Crystal, Method, Remark, Rh vacancy migration energy along [11̄0] [eV], Rh vacancy migration energy along [221̄] [eV], Rh SIA migration energy along [11̄0] [eV], Rh SIA migration energy along [221̄] [eV]
Rh self-diffusion along the Σ9 (114)[1-10] symmetric tilt grain boundary in fcc Rh, RPBE, the same calculation in r2SCAN missed its lab check, 0.84, 1.23, 0.06, 0.32